| Crystal | Symmetry | System | Method | Remark | Result |
|---|---|---|---|---|---|
| AlBNAs | P-6m2 | +0.5% equibiaxial strain in (0001) | PET-OMat-S+D3(BJ) (machine-learned potential) | - | E_strain 1.243 meV/atom; mean biaxial stress (tension positive) 2.563 GPa |
| InSc3O6 | Cm | +3.6% (010) biaxial strain, out-of-plane dimension fixed | PET-MAD-S 1.6 (machine-learned potential) | - | E_strain 34.11 meV/atom; mean biaxial stress (tension positive) 11.39 GPa |
| InGaZnO4 | R3m | +1.2% biaxial strain in the (0001) plane | PBE | - | E_strain 2.438 meV/atom; mean biaxial stress (tension positive) 2.572 GPa |
| AuBe5-type ZrNi5 | - | -2.4% (111) biaxial strain, out-of-plane dimension fixed | EAM (force field) | - | E_strain 16.64 meV/atom; mean biaxial stress (tension positive) -9.750 GPa |
| Y4Bi3Sb | Pm-3m | +1.5% shear strain between [110] and [001] | PBE | - | E_strain -0.065 meV/atom; shear stress σs 0.112 GPa |
| TiW2MoS8 | P3m1 | -1.5% uniaxial strain along [11-20] | PBE+D3(BJ) | - | E_strain 2.679 meV/atom; uniaxial tensile stress (negative in compression) -3.205 GPa |
| GdB12 | Fm-3m | +1% [110] uniaxial strain | MACE-MPA-0 (machine-learned potential) | - | E_strain 0.905 meV/atom; uniaxial tensile stress (negative in compression) 3.556 GPa |
| W3Mo3Co7 | R3m | uniaxial ε_[0001] = +3%, ε⊥ = 0 | EAM (force field) | - | E_strain 10.59 meV/atom; uniaxial tensile stress (negative in compression) 8.049 GPa |
| PbSn4Se5 | I4/mmm | -1.2% uniaxial strain along [100] | PET-OMAD-S (machine-learned potential) | - | E_strain 0.388 meV/atom; uniaxial tensile stress (negative in compression) -0.407 GPa |
| Sb2S3 | - | atomically thin sheet, in-plane εxx = εyy = +0.8% | PET-OMat-S (machine-learned potential) | - | E_strain 0.589 meV/atom; mean in-plane stress (σxx + σyy)/2 (negative in compression) 0.321 N/m |
| Na2CaNI | P4/mmm | uniaxial ε_[100] = +3%, ε⊥ = 0 | PBE0+D4 | doubtful: it includes the strain energy of another functional's geometry | E_strain 10.39 meV/atom |
| HgBa2Ca2Zn3O8 | P4/mmm | uniaxial ε_[100] = +1.6%, ε⊥ = 0 | PET-OMAD-S (machine-learned potential) | - | E_strain 1.808 meV/atom; uniaxial tensile stress (negative in compression) 2.446 GPa |
| LN-type ZnTiO3 | - | uniaxial ε_[1-100] = +1.5%, ε⊥ = 0 | rigid-ion Morse (force field) | - | E_strain 2.441 meV/atom; uniaxial tensile stress (negative in compression) 5.048 GPa |
| SrCaTi2O6 | I-42m | applied [100]–[001] shear of +3% | r2SCAN+D3(BJ) | - | E_strain 2.329 meV/atom; shear stress σs 3.152 GPa |
| Ta2Nb2AsP3 | C2 | +1% uniaxial strain along [100] | PBE | - | E_strain 1.753 meV/atom; uniaxial tensile stress (negative in compression) 3.571 GPa |
| zinc-blende GaSb | F-43m | -1.6% [001] uniaxial strain | PBE+D3 | - | E_strain 1.184 meV/atom; uniaxial tensile stress (negative in compression) -0.821 GPa |